Simulation summary

According to DFT-HSE06, the (211) surface of cubic ZrO2 in Fm-3m (ending in O (out of ZrO2) over ZrO (out of ZrO2) and ZrO2, from the bulk band edges) has an ionisation energy of 8.67 eV.
At the DFT-HSE06 level, monoclinic CuInSeS(110) in Cc (S termination above In, from the bulk band edges) shows an ionisation energy of 5.88 eV.
According to DFT-HSE06, triclinic C8H11NO7(10-1) in P-1 (H2O termination above H2C2O, from the bulk band edges) has an ionisation energy of 5.87 eV.
According to DFT-HSE06, orthorhombic ordered Hg0.5Cd0.5Te(010) in Pmn21 (HgTe termination above HgTe, from the bulk band edges) has an ionisation energy of 5.42 eV.
At the DFT-HSE06 level, tetragonal ordered BeTe0.6Se0.4(1110) in I-4m2 (Be5Te3Se2 termination above Be5Te3Se2, from the bulk band edges) shows an ionisation energy of 5.75 eV.
According to DFT-HSE06, the (331) surface of vacancy-ordered double perovskite Rb2PdCl6 in Fm-3m (ending in 2 Cl over RbCl, from the bulk band edges) has an ionisation energy of 8.04 eV.
At the DFT-r2SCAN level, monoclinic LaBO3(10-1) (2 O termination above B, from the bulk band edges) shows an ionisation energy of 6.15 eV.
According to DFT-HSE06, the (111) surface of ZnMo2O4 in Fd-3m (ending in half a plane of Mo over Zn, from the bulk band edges) has an ionisation energy of 3.70 eV.
According to DFT-r2SCAN, monoclinic KAu(SO4)2(100) in C2/c (O termination above S, O and O, from the bulk band edges) has an ionisation energy of 9.12 eV.
According to r2SCAN+U, orthorhombic La3VO6(110) in Cmc21 (O termination above La, O and V, from the bulk band edges) has an ionisation energy of 2.44 eV.
According to DFT-r2SCAN, rhombohedral BaCa2V2O8(0001) in R-3 (Ca termination above 3 O, from the bulk band edges) has an ionisation energy of 5.78 eV.
According to DFT-HSE06, calcite-type NaNO3(10-14) (O termination above NaNO, from the bulk band edges) has an ionisation energy of 7.99 eV.
At the DFT-r2SCAN level, orthorhombic KPO2F2(001) in Pnma (2 F termination above K, from the bulk band edges) shows an ionisation energy of 7.51 eV.
At the DFT-HSE06 level, the (20-1) surface of ReOF4 in C2/c (ending in F over OF, from the bulk band edges) shows an ionisation energy of 8.35 eV.
According to r2SCAN+rVV10, cubic ordered In0.125Ga0.875Sb(100) in F-43m (half a layer of Ga termination above 4 Sb, from the bulk band edges) has an ionisation energy of 4.44 eV.
At the DFT-HSE06 level, the (010) surface of monoclinic Y2O3 in C2/m (ending in Y2O3 over Y2O3, from the bulk band edges) shows an ionisation energy of 5.62 eV.
At the DFT-HSE06 level, tetragonal YBi(AsO4)2(110) in I-4m2 (2 O termination above BiAs, from the bulk band edges) shows an ionisation energy of 8.31 eV.
At the DFT-HSE06 level, hexagonal AgCuAl2O4(10-10) in P-6m2 (AgO2 termination above 2 Al, from the bulk band edges) shows an ionisation energy of 5.51 eV.
According to r2SCAN+U, triclinic CrVMoO7(010) in P-1 (O termination above CrO2, from the bulk band edges) has an ionisation energy of 6.97 eV.
At the DFT-HSE06 level, monoclinic PbGe(PO4)2(20-1) in C2/c (half a layer of PbO2 termination above 2 O, from the bulk band edges) shows an ionisation energy of 8.69 eV.
According to r2SCAN+rVV10, hexagonal ordered MoSe0.5S1.5(0001) in P-6m2 (S termination above Mo, S, S, Mo, S and Se, from the bulk band edges) has an ionisation energy of 5.44 eV.
At the r2SCAN+U+rVV10 level, monoclinic CrF4(110) in C2/c (F termination above F, F, F, F and F, from the bulk band edges) shows an ionisation energy of 9.39 eV.
At the DFT-r2SCAN level, triclinic Ba2Ru7O18(010) in P-1 (O termination above RuO and O, from the bulk band edges) shows an ionisation energy of 5.37 eV.
According to DFT-HSE06, orthorhombic SmTiO3(100) in Pnma (2 O termination above Sm, from the bulk band edges) (remark: 4f levels left out) has an ionisation energy of 3.81 eV.
According to DFT-HSE06, the (100) surface of KMnO4 in Pnma (ending in KO over O, from the bulk band edges) has an ionisation energy of 7.83 eV.
According to DFT-r2SCAN, the (010) surface of YBiO4 in C2/c (ending in 2 O over Y, from the bulk band edges) has an ionisation energy of 7.84 eV.
According to DFT-HSE06, the (0001) surface of GdOF in R-3m (ending in F over Gd, from the bulk band edges) has an ionisation energy of 7.36 eV.
At the DFT-r2SCAN level, a (010) slab of matsubaraite (Sr4Ti5Si4O22) in C2/m (half a layer of Ti2O12 termination above Sr4Ti3Si4O10, from the bulk band edges) shows an ionisation energy of 7.29 eV.
At the r2SCAN+rVV10 level, the (102) surface of C7H6CuMo2N4O7 in P-1 (ending in O over O and OH, from the bulk band edges) shows an ionisation energy of 6.75 eV.
According to r2SCAN+U, triclinic MgV4O10·4H2O(100) in P-1 (O termination above H, from the bulk band edges) has an ionisation energy of 6.62 eV.
According to DFT-HSE06, rhombohedral Ca4NiO6(01-12) in R-3c (half a layer of Ca termination above O, from the bulk band edges) has an ionisation energy of 3.51 eV.
According to DFT-HSE06, orthorhombic DySI(001) in Pmmn (I termination above Dy, from the bulk band edges) (remark: 4f levels left out) has an ionisation energy of 7.14 eV.